Calculated properties

Q: What does DFT (LDA) give for the (010) facet of monoclinic Ga3 La1 (space group C2/m) (t_film = 10.6 Å) (remark: doubtful: it includes the strain energy of another functional's geometry)?
A: The surface energy γ is 1.17 J/m2.

Task: estimate the DFT-PBEsol result for the (101) facet of tetragonal Ba5 Mg1 Sr4 (space group P4/mmm) (t_film = 17.2 Å).
Answer: surface energy γ 0.46 J/m2

Q: What does HSEsol+SOC give for the (110) facet of cubic Ni1 Pb1 Th1 (space group F-43m) (t_film = 11.6 Å) (remark: doubtful: it includes the strain energy of another functional's geometry)?
A: The surface energy γ is 1.50 J/m2.

Task: estimate the PET-MAD-S 1.6 (machine-learned potential) result for the (001) facet of orthorhombic Au2 Nb1 (space group Cmcm) (t_film = 4.8 Å).
Answer: surface energy γ 1.20 J/m2

Q: What does MACE-MPA-0 (machine-learned potential) give for the (11-20) facet of trigonal Ce1 Cu2 Li1 P2 (space group P-3m1) (t_film = 7.9 Å)?
A: The surface energy γ is 1.04 J/m2.

Q: What does DFT (LDA) give for the (010) facet of orthorhombic In1 Zr5 (space group Cmmm) (t_film = 20.4 Å) (remark: doubtful: it includes the strain energy of another functional's geometry)?
A: The surface energy γ is 1.91 J/m2.

Task: estimate the DFT-HSE06 result for the (11-20) surface of LaRu (space group P63/mmc) (4.9 Å film) (remark: doubtful: it includes the strain energy of another functional's geometry).
Answer: surface energy γ 1.00 J/m2

Q: What does DFT-PBEsol give for the (110) facet of tetragonal Ba2 Cd1 (space group I4/mmm) (t_film = 8.9 Å)?
A: The surface energy γ is 0.42 J/m2.

Q: What does DFT-r2SCAN give for the (10-10) surface of Hf6GaP2 (space group P-62m) (12.3 Å film)?
A: The surface energy γ is 1.91 J/m2.

Task: estimate the DFT-PBEsol result for the (11-20) facet of trigonal Al2 As2 B1 P1 (space group P3m1) (t_film = 3.7 Å).
Answer: surface energy γ 0.41 J/m2

Task: estimate the PET-OMat-S (machine-learned potential) result for the (110) surface of AuCu3 (space group Pmmm) (8.6 Å film).
Answer: surface energy γ 1.16 J/m2

Q: What does DFT-PBEsol give for the (010) facet of monoclinic Ba3 Ge2 In4 (space group C2/m) (t_film = 9.5 Å)?
A: The surface energy γ is 0.71 J/m2.